DFT results

HSE06@PBE gives CaAl2Si2-type As2BaMg2 a theoretical direct band gap of 2.243 eV.